Formula; Symmetry; Functional; Result
LaWN₃ (lanthanum tungsten nitride); No. 26; r²SCAN; "ρ 9.275 g/cc; mean NN distance 2.015 Å; lattice constant a 3.955 Å; unit-cell parameter b 5.684 Å; c lattice constant 5.810 Å; average distance from the La site to its 8 nearest neighbors 2.710 Å"
AgGaSn₂ intermetallic; No. 123; PBEsol; volume per atom 22 Å³ per atom